Calculated properties

Q: What does r²SCAN+rVV10 give for an unsupported (001) nanosheet comprising 6 cationic layers of t-ZrO2 (P42/nmc) (reference cell for hkl: 3.6 × 3.6 × 5.2 Å, adsorbate loading per face: 2 HF per 26 Å²) (remark: not checked against measurements; it may have no barrier to the lower form; only metastable)?
A: The interlayer separation Δz between cation planes 1 and 2 (plane 1 at the surface, two-face average) is 2.787 angstrom, the interlayer separation Δz between cation planes 2 and 3 (plane 1 at the surface, two-face average) is 2.571 angstrom and the interlayer separation Δz between cation planes 3 and 4 (plane 1 at the surface, two-face average) is 2.580 angstrom.

Task: estimate the r²SCAN+rVV10 result for a vacuum-separated Hf0.5Zr0.5O2 (001) slab containing 8 cation planes and constructed from the non-centrosymmetric orthorhombic structure (space group Pca2_1) (polar c axis, alternating Hf and Zr planes, relaxed in-plane lattice parameters, as-cut areas used, clean surfaces labeled by the as-cut polarization) (remark: not checked against measurements; the film left that phase as it relaxed, and what it became depends on the search).
Answer: cation interlayer distance d_1,2, counted from the positive polar face 2.433 angstrom, cation interlayer distance d_2,3, counted from the positive polar face 2.850 angstrom, cation interlayer distance d_3,4, counted from the positive polar face 2.416 angstrom, cation interlayer distance d_4,5, counted from the positive polar face 2.840 angstrom, cation interlayer distance d_5,6, counted from the positive polar face 2.415 angstrom and cation interlayer distance d_6,7, counted from the positive polar face 2.850 angstrom

Q: What does r²SCAN+rVV10 give for a free-standing (111) film of 5 cation layers cut from polar orthorhombic (Pca21) HfO2 (polar axis c, bare) (remark: not checked against measurements)?
A: The cation interlayer distance d_1,2, counted from the positive polar face is 2.943 angstrom, the cation interlayer distance d_2,3, counted from the positive polar face is 2.956 angstrom, the cation interlayer distance d_3,4, counted from the positive polar face is 2.955 angstrom and the cation interlayer distance d_4,5, counted from the positive polar face is 2.942 angstrom.